Simulation summary

compound & symmetry & case & method & remark & result & experiment \\
\hline
reaction Rh(acac)* → Rh* + acac* on Rh(211) & - & acac: acetylacetonate & harmonic transition-state theory on RPBE//rev-vdW-DF2 & - & log10(k_f/s⁻¹) at 200 °C 6.6; log10(k_f/s⁻¹) at 300 °C 7.7; log10(k_f/s⁻¹) at 400 °C 8.5; log10 of the backward rate constant in site⁻¹ s⁻¹ at 300 °C and unit coverages 6.8 & - \\
wurtzite Al0.75Sc0.25N with O on 6.25% of the anion sites and compensating vacancies on 2.08% of the cation sites & - & (0001) film at -2% biaxial strain, one quasi-random Al35Sc12N45O3 cell & DFT (PBEsol) & the same calculation in r2SCAN+rVV10 missed its lab check & high-frequency dielectric constant perpendicular to the c axis 5.04; electronic contribution-only relative permittivity ε_∞,33, 3 ∥ c 5.23 & - \\
Ag_Si substitutional defect at the Σ11 (113) symmetric [11̄0]-tilt grain boundary in fluorite CoSi₂ & - & on a Si site at a distance of 1.6 Å from the grain boundary plane, 1 solute atom per 0.94 nm² of boundary & r2SCAN meta-GGA & not checked against measurements & solute segregation energy, referenced to a substitutional site in bulk CoSi₂ (negative values favour segregation) -1.09 eV & - \\
dissociative attachment of a free electron to IrClBr₂ (gas phase, products IrClBr⁻ and Br) & - & - & r2SCAN-D4//ωB97X-D3(BJ) & not checked against measurements & 0 K thermochemical limit for the reaction -0.62 eV & - \\
a-InGaZnO₄ & - & In atom (neighbours O at 2.09, 2.17, 2.25, 2.26 and 2.50 Å; nearest metal Zn at 3.22 Å; 2.15 Å from the defect) with the most spin in its sphere at an O vacancy holding one H (charge 0; as H on metal; the missing O was bonded to 2 In, 1 Ga and 1 Zn; nearest metals In at 1.9 Å, In at 2.1 Å, Zn at 2.2 Å, Ga at 3.3 Å and Ga at 3.4 Å) & HSE06 on r2SCAN geometries & a learned potential made the glass; it may ionize in a larger cell; this form is never the stable one in HSE06 & spin-up minus spin-down s-electron count in the atomic PAW sphere 0.136 electrons; p-electron spin moment of the atom within its PAW sphere 0.076 electrons; local d spin magnetization in the PAW sphere 0.007 electrons & - \\
isolated system of one neutral aluminum atom and one neutral rubidium atom & - & state: lowest found, energy reference: free atoms & scalar-relativistic PBE0 & not checked against measurements & interaction energy at a separation of 0.5 Å 1006.4 eV; interaction energy at a separation of 0.6 Å 574.7 eV; interaction energy at a separation of 0.7 Å 342.6 eV; interaction energy at a separation of 0.8 Å 219.5 eV; interaction energy at a separation of 0.9 Å 149.3 eV; interaction energy at a separation of 1 Å 104.6 eV & - \\
H* + TaI₅* → HI* + TaI₄* on Si-terminated TaSi₂(101̄2) & - & - & optB88-vdW//rev-vdW-DF2 & the same calculation in rev-vdW-DF2 missed its lab check; the barrier may be far too high, as the path may not begin at the reactant's lowest pose; only an estimate, as no saddle converged & activation energy relative to the separately adsorbed reactants 2.32 eV & - \\
diffusion of the Ir vacancy along the Σ3 (112)[1-10] symmetric tilt grain boundary in CsCl-type IrAl & - & - & r2SCAN meta-GGA & not checked against measurements & activation energy for migration along [11̄0] 3.88 eV; activation energy for migration along [111̄] 4.09 eV; lowest activation energy for migration along the boundary minus that in the bulk -0.90 eV; migration barrier in the easiest direction minus the bulk's, plus the segregation energy -0.73 eV & - \\
amorphous Si₃N₄ surface with 4.3 NH₂ nm⁻² and 4.3 NH nm⁻² & - & MoO2Cl2 adsorbed on a full inhibitor layer of dichlorodimethylsilane (bound by SiMe2Cl2 + H* → SiC2H6Cl* + HCl; 2.6 per nm²), less one molecule per cell,, 1.16 nm² of surface per supercell & rev-vdW-DF2//r2SCAN+rVV10 & not checked against measurements; one patch of a glass that a learned potential made; the slab has a lower form & molecular adsorption energy (negative if bound) -1.06 eV & - \\
interstitial H in amorphous In-Ga-Zn oxide (In:Ga:Zn = 1:2:1) & - & 171-atom sample no. 5 & r2SCAN meta-GGA & a learned potential made the glass; not checked against measurements; the RPA puts such levels lower in energy & position of the (+1/-1) defect level below the bottom of the conduction band (energetically most favourable site for each charge, hydride centres only at -1) -0.54 eV; defect level +1/-1 below E_C (positive = below the CBM), with each charge state at its minimum-energy site -0.26 eV & - \\
dipolar dissociation (DD) channel e⁻ + H₂CN → [CH₂]⁻ + N⁺ + e⁻ (gas phase) & - & parent molecule: methaniminyl radical & ωB97M-V//ωB97X-D3(BJ) & not checked against measurements & 0 K thermochemical limit for the reaction 20.37 eV & - \\
adlayer of OH on the Al termination of Al₃Ti(110) & - & slab area 1.4 × 10⁻¹⁴ cm² per cell & r2SCAN+rVV10//rev-vdW-DF2 & not checked against measurements; the surface itself rearranges; lies above a mixture of thinner and denser layers in rev-vdW-DF2 & ΔE_f per adsorbate at 6.4 nm^-2 vs. H₂O(g) and H₂(g), mean -1.45 eV; ΔE_f per adsorbate at 8.6 nm^-2 vs. H₂O(g) and H₂(g), mean -1.46 eV & - \\
GaN & - & Pt_Ga, charge 0, spin 3/2, about C3v symmetry, nucleus: Ga with 4 N at 1.94 to 1.95 Å, 6.38 Å from the atom with the most spin, mean of 6 alike & DD-PBE0 on HSE06 geometries & - & ⁶⁹Ga nuclear quadrupole coupling eQV_zz/h 2.72 MHz; local spin population from Voronoi analysis 0.001 electrons & - \\
rocksalt MgO with 4 Mg replaced by Ca in a supercell of 16 formula units & - & one quasirandom arrangement, vanishing stress tensor, sp. gr. P1 & r2SCAN+rVV10 & not checked against measurements & Mg effective coordination number 5.9; maximum Mg displacement from the ideal position 0.11 angstrom; maximum O displacement from the ideal position 0.19 angstrom & - \\
La/P co-substituted Pca2₁ Hf₀.₅Zr₀.₅O₂ (La on 6.25% of cation sites, P on 6.25% of cation sites) & - & fully relaxed (zero stress), one Hf₁₄Zr₁₄La₂P₂O₆₄ SQS realization, single ferroelectric domain, Voigt axes 1 ∥ long lattice vector and 3 ∥ P counted from fluorite & r2SCAN meta-GGA & not checked against measurements; the polar phase is strongly distorted; a more distorted form of the stress-free polar phase is lower; uncertain, as one strain is very soft; functionals disagree widely & 33 component of the piezoelectric strain tensor d 3.8 pm/V & - \\
dissociation of Si(CH₃)(OC(CF₃)(CHC(CF₃)(O)))* into SiOC(CF₃)(CHC(CF₃)(O))* and CH₃* on the Ru(0001) surface & - & - & harmonic transition-state theory on optB88-vdW//rev-vdW-DF2 & the same calculation in rev-vdW-DF2 missed its lab check on barriers & log10(k_f/s⁻¹) at 200 °C 0.8; log10(k_f/s⁻¹) at 300 °C 2.8; log10(k_f/s⁻¹) at 400 °C 4.3; log10 of the backward rate constant in site⁻¹ s⁻¹ at 300 °C and unit coverages 6.6 & - \\
reaction IrO₄(g) → IrO₃(g) + O(g) & - & - & CCSD(T)//ωB97X-D3(BJ) & not checked against measurements; some of this molecule's thresholds have a large triples correction; spin-contaminated & dissociation energy at 0 K 2.62 eV & - \\
wurtzite AlN with In on 41.7% of the cation sites & - & stress-free, one quasi-random Al28In20N48 cell & r2SCAN meta-GGA & the same calculation in r2SCAN+rVV10 missed its lab check & thickness coupling coefficient kt² 4.8 % & - \\
aqueous-phase H₂O₂/HF oxidation of the Si–Si bond in a SiH₂(SiH₃)-SiH₃ cluster representing silicon & - & 3 more explicit waters, c(etchant) = 1 mol/L, etchant preassembled, oxidation in one step & ωB97M-V/C-PCM//B3LYP-D4 & this method missed its lab check & Gibbs free energy of the reactant complex relative to the separated reactants at 25 °C 35.5 kJ/mol; Gibbs energy of the transition state relative to the separated reactants (2 Si-O bonds form, Si-Si breaks, O-O breaks and 2 H transfers, 25 °C) 136.3 kJ/mol; Gibbs free energy of the product complex relative to the separated reactants at 25 °C -465.9 kJ/mol & - \\
Mo & Im-3m & Be on Mo's site & r2SCAN + defect scattering theory & - & specific residual resistivity (dilute limit) 5.45 μΩ cm per at.% & - \\
indium gallium oxide (amorphous, 1 In per 1 Ga) & - & O atom (bonded to 1 In and 2 Ga; 2.35 Å from the defect) at an O vacancy holding two H (charge 0; as two H on metals; the missing O was bonded to 1 In and 2 Ga; nearest metals Ga at 1.9 Å, Ga at 2.0 Å, In at 2.2 Å, In at 3.5 Å and Ga at 3.7 Å) & r2SCAN meta-GGA & not checked against measurements; a learned potential made the glass; with the core hole its sign may differ & initial-state ΔBE(O 1s) vs. the O mean in the defect-free film 0.49 eV; O 1s BE shift (initial state only, same atom, defective minus pristine) 0.04 eV & - \\
tetragonal WSi₂ & I4/mmm & C11b phase & r2SCAN meta-GGA & - & cell length a 3.211 angstrom; cell parameter along the c axis 7.800 angstrom & a = 3.212, c = 7.88 Å (tetragonal) \\
anatase (TiO₂) & - & Mnᵢ & DD-RSH-CAM & - & minimum Mn–O interatomic distance in charge state +7 1.79 angstrom; minimum Mn–O interatomic distance in charge state +4 1.78 angstrom; minimum Mn–O interatomic distance in charge state +3 1.83 angstrom; minimum Mn–O interatomic distance in charge state +1 1.99 angstrom & - \\
Si-terminated MnP-type RhSi(011) with an adlayer of SiF (axes b < a < c) & - & slab area 1.58 × 10⁻¹⁴ cm² per cell & rev-vdW-DF2 & not checked against measurements & coverage-dependent average formation energy per adsorbate, θ = 0.6 nm⁻², relative to HF, SiH₄ and H₂ in the gas phase -1.85 eV; coverage-dependent average formation energy per adsorbate, θ = 2.5 nm⁻², relative to HF, SiH₄ and H₂ in the gas phase -2.11 eV; coverage-dependent average formation energy per adsorbate, θ = 5.1 nm⁻², relative to HF, SiH₄ and H₂ in the gas phase -2.02 eV; coverage-dependent average formation energy per adsorbate, θ = 7.6 nm⁻², relative to HF, SiH₄ and H₂ in the gas phase -1.82 eV; coverage-dependent average formation energy per adsorbate, θ = 10.1 nm⁻², relative to HF, SiH₄ and H₂ in the gas phase -1.61 eV & - \\
bare (110) face of tungsten & - & tetrakis(ethylmethylamido)hafnium adsorbed on a full inhibitor layer of butanal (bound by butanal → C4H7O* + ½ H2; 4.0 per nm²), less one molecule per cell,, 1.48 nm² of surface per supercell & r2SCAN+rVV10 & - & shortest hydrogen–tungsten distance, from the molecule to the surface 2.49 angstrom; Δz of the precursor's Hf from the undisturbed layer's top heavy atom, positive above it 2.1 angstrom; total Bader charge of the adsorbed molecule 0.04 e & - \\
adsorbed cobalt cluster of 5 atoms on clean TiC(100) & - & adsorption only, no surface reaction & RPBE & the same calculation in r2SCAN+rVV10 missed its lab check; rests on an intact structure that is metastable against reacting with the surface & energy of the heaped or upright form less the flat-lying form -0.46 eV & - \\
perovskite SrHfO3 & - & (110) film at +2% biaxial strain, space group Pnma, pseudocubic axes a ≤ b, single domain at 0 K and fixed strain & DFT (PBEsol) & not checked against measurements & relative permittivity normal to the film between −1 and +1 MV/cm 29.2; induced out-of-plane polarisation at a field of 1 MV/cm 2.50 μC/cm2; out-of-plane energy storage density at 1 MV/cm 1.25 J/cm³ & - \\
conversion of Rh(acac)(CO) to RhH(acac)(CH₃)(CO) by vapor-phase oxidative addition of CH₄ & - & acac: acetylacetonate & transition-state theory with Eckart tunneling on PBE0-D3(BJ)//ωB97X-D3(BJ) & the same calculation in ωB97M-V missed its lab check on rates; overstated, as the saddle lies below the reactants; may be far slower at low pressure & log₁₀ of the rate coefficient in cm³ molecule⁻¹ s⁻¹ at 100 °C in the high-pressure limit -10.0; log₁₀ of the rate coefficient in cm³ molecule⁻¹ s⁻¹ at 200 °C in the high-pressure limit -10.6; log₁₀ of the rate coefficient in cm³ molecule⁻¹ s⁻¹ at 300 °C in the high-pressure limit -11.0; log₁₀ of the rate coefficient in cm³ molecule⁻¹ s⁻¹ at 400 °C in the high-pressure limit -11.2 & - \\
isolated system of one neutral lithium atom and one neutral iron atom & - & energies in the center-of-mass system, collision at zero impact parameter, lowest state found & scalar-relativistic r2SCAN & not checked against measurements & turning-point distance for a collision energy of 1000 eV 0.2592 angstrom; turning-point distance for a collision energy of 3000 eV 0.1491 angstrom & - \\
amorphous In-Ga-Zn oxide (In:Ga:Zn = 1:3:2) & - & O atom (neighbours Ga at 1.82 Å (which has 4 O), Zn at 1.87 Å (4 O), Ga at 1.88 Å (3 O); 3.06 Å from the defect) at an O vacancy (charge 0; the missing O was bonded to 3 Ga; nearest metals Ga at 1.4 Å, Ga at 1.7 Å, Ga at 1.9 Å, Zn at 3.5 Å and Zn at 3.5 Å), 1 eV broadening, energy scale calibrated to ZnO's measured peak & r2SCAN with half a core hole & such values missed their lab check; a learned potential made the glass & O K-edge absorption threshold (taken at a cross-section of 0.25 Mb) 532.67 eV; normalized first moment of the O K-edge XAS spectrum over 528–548 eV 539.28 eV; photon energy of the 1st of 4 absorption maxima at the oxygen K edge 535.4 eV; energy position of oxygen K-edge XANES peak 2 of 4 537.1 eV; energy of the 3rd of 4 peaks in the O K-edge XAS spectrum 538.3 eV; photon energy of the 4th of 4 absorption maxima at the oxygen K edge 541.5 eV & - \\
polar Pca2₁ phase of ZrO₂ with 18.8 cat.% Sb and compensating vacancies on 4.69% of O sites & - & zero stress, single Zr₂₆Sb₆O₆₁ SQS, lowest-energy unconstrained switching path found, 32 f.u. reversed & HSE06 on r2SCAN+rVV10 geometries & not checked against measurements & ferroelectric switching barrier 81.3 meV per formula unit & - \\
gas-phase insertion pathway from MoO₂I₂ + SiCl₂ to MoO₂(SiCl₂I)I & - & - & transition-state theory with Eckart tunneling on r2SCAN-D4//ωB97X-D3(BJ) & the same calculation in ωB97M-V missed its lab check on rates; a lower saddle may exist; overstated, as the saddle lies below the reactants; may be far slower at low pressure & log₁₀ of the rate coefficient in cm³ molecule⁻¹ s⁻¹ at 100 °C in the high-pressure limit -9.6; log₁₀ of the rate coefficient in cm³ molecule⁻¹ s⁻¹ at 200 °C in the high-pressure limit -9.6; log₁₀ of the rate coefficient in cm³ molecule⁻¹ s⁻¹ at 300 °C in the high-pressure limit -9.5; log₁₀ of the rate coefficient in cm³ molecule⁻¹ s⁻¹ at 400 °C in the high-pressure limit -9.8 & - \\